Calculated properties

- amorphous ternary oxide containing indium and gallium in a mole ratio of 3 to 1, O vacancy (charge +1; the missing O was bonded to 2 In and 1 Ga; nearest metals Ga at 2.0 Å, In at 2.3 Å, In at 2.4 Å, Ga at 2.9 Å and In at 3.5 Å): HSE06 on r²SCAN geometries (remark: not checked against measurements; a learned potential made the glass; it may ionize in a larger cell; this form is never the stable one in HSE06) standard deviation of the whole ESR pattern from In, Ga and H hyperfine splittings 87.3 mT, standard deviation of the whole ESR pattern from In, Ga and H hyperfine splittings (without the nucleus that adds most) 67.8 mT, participation ratio of the spin (as a share of a cell of about 180 atoms) 0.081
- amorphous InGaZnO4 of low density (4.75 g/cm³), O vacancy (charge +1; the missing O was bonded to 1 In, 1 Ga and 1 Zn; nearest metals In at 1.8 Å, Zn at 2.0 Å, Ga at 2.8 Å, In at 3.6 Å and Zn at 4.0 Å): LAK on r²SCAN geometries (remark: not checked against measurements; a learned potential made the glass; this form is never the stable one in HSE06) standard deviation of the whole ESR pattern from In, Ga and H hyperfine splittings 422.9 mT, standard deviation of the whole ESR pattern from In, Ga and H hyperfine splittings (without the nucleus that adds most) 2.2 mT, participation ratio of the spin (as a share of a cell of about 170 atoms) 0.033
- non-crystalline In–Ga–Zn oxide with [In]:[Ga]:[Zn] = 1:1:2, O vacancy (charge +1; the missing O was bonded to 1 Ga and 3 Zn; nearest metals Ga at 1.6 Å, Zn at 2.0 Å, Zn at 2.1 Å, Zn at 2.3 Å and Zn at 3.3 Å): r2SCAN (remark: not checked against measurements; a learned potential made the glass; this form is never the stable one in HSE06) standard deviation of the whole ESR pattern from In, Ga and H hyperfine splittings 48.2 mT, standard deviation of the whole ESR pattern from In, Ga and H hyperfine splittings (without the nucleus that adds most) 8.7 mT, participation ratio of the spin (as a share of a cell of about 160 atoms) 0.060
- non-crystalline In–Ga–Zn oxide with [In]:[Ga]:[Zn] = 5:1:6, O vacancy holding two H (charge +1; as two H on metals; the missing O was bonded to 4 Zn; nearest metals Zn at 1.8 Å, Zn at 1.9 Å, Zn at 1.9 Å, Zn at 2.1 Å and Ga at 3.5 Å): HSE06 on r²SCAN geometries (remark: not checked against measurements; a learned potential made the glass; the structure isn't a minimum in HSE06; this form is never the stable one in HSE06) standard deviation of the whole ESR pattern from In, Ga and H hyperfine splittings 15.9 mT, standard deviation of the whole ESR pattern from In, Ga and H hyperfine splittings (without the nucleus that adds most) 8.1 mT, participation ratio of the spin (as a share of a cell of about 160 atoms) 0.049